r2SCAN run on GdPt3, (111) film, about 9 Å thick, with Sc for the outermost Gd finished: density of states within about 0.2 eV of the Fermi level = 0.862 states/eV per atom, spin polarisation near the Fermi level = 3.63 %, largest spin moment on one atom = 6.984 μB
PBEsol run on Ge3Si3N8 (space group C2, No. 5), O at the N position (site 1 of 4), x_O = 12.5% finished: computed gap between filled and empty levels = 0.000 eV
r2SCAN run on TiCoSi4 (space group Amm2, No. 38) finished: density of states within about 0.2 eV of the Fermi level = 0.535 states/eV per atom
PBE run on half-Heusler MnPtSb, (110) face, slab thickness = 6.5 Å finished: work function = 4.44 eV
PBEsol run on α-quartz SiO2 (space group P3121), (0001) surface, 11.0 Å film (remark: doubtful: it includes the strain energy of another functional's geometry) finished: surface energy = 2.29 J/m²; vs observed: SiO2 (quartz, P3121): mean surface energy = 0.78 J/m² (powder)
PBEsol run on Cs4CdAsP (space group R3m, No. 160), Li at the Cd position, 1 out of 4 finished: lattice constant a = 6.140 Å, lattice constant c = 28.46 Å, mean distance from the doped site to its 2 nearest neighbours = 2.397 Å, change in volume per atom = -0.914 %
PBEsol run on VMo3N4 (space group P-3m1, No. 164), neutral B interstitial defect, supercell of 32 atoms finished: density of states within about 0.4 eV of the Fermi level = 0.454 states/eV per atom
MACE-MPA-0 (machine-learned potential) run on Li4Ag2InBi (space group R3m, No. 160) finished: formation energy = -0.33 eV per atom
LDA run on antiperovskite Ca3SnO (space group Pm-3m) (remark: doubtful) finished: longitudinal speed of sound in a polycrystal = 5.841 km/s, transverse speed of sound in a polycrystal = 3.651 km/s, elastic Debye temperature = 434.3 K
LDA run on MnAl12 (space group Im-3), Si substituting for Al, 1 in 24 finished: density of states within about 0.4 eV of the Fermi level = 0.299 states/eV per atom
RPBE run on beta1-NiZn (space group P4/mmm, No. 123), (110) face, slab thickness = 7.5 Å finished: density of states within about 0.2 eV of the Fermi level = 0.488 states/eV per atom
GFN1-xTB (tight binding) run on Sn5Ge3Si2 (space group Cm, No. 8) finished: bulk modulus = 66 GPa
PBE run on MgGaAlO4 (space group Imma, No. 74), Sb at the Mg position, 1 out of 4 finished: lattice constant a = 5.835 Å, lattice constant b = 6.051 Å, lattice constant c = 8.559 Å, mean distance from the doped site to its 4 nearest neighbours = 2.210 Å, change in volume per atom = 5.179 %
rev-vdW-DF2 run on rucklidgeite (PbBi2Te4), isolated sheet, 1L finished: ionization energy = 5.58 eV
HSE06@PBE run on In3P2As (space group P3m1, No. 156), (11-20) face, slab thickness = 4.2 Å finished: computed smallest direct gap = 2.391 eV
PET-OMAD-S (machine-learned potential) run on zirconium nitride (space group P63/mmc, No. 194), (10-10) face, slab thickness = 8.2 Å finished: surface energy = 2.14 J/m²